Formula	Space group	Theory	Shear modulus μ [GPa]	Young's modulus (Y) [GPa]	experimental value
rock-salt TiN	Fm-3m, cubic	r2SCAN	202	495	shear modulus = 176.2 GPa, Young's modulus = 350 GPa
SrFe2Ge2	C2/m, monoclinic	r2SCAN	48	116	-
Cs2ZnTiTe4	Fddd	r2SCAN	5	14	-
Hf9ZrInGa3C6Sb	P3m1, trigonal	r2SCAN	87	217	-
GaCl2F	P-1, triclinic	r2SCAN+rVV10	18	43	-
CaYZn4	Imm2, orthorhombic	r2SCAN	35	88	-
MgAl4GeN6	P21, monoclinic	r2SCAN	117	292	-
Zr24N31	Pm, monoclinic	r2SCAN	102	261	-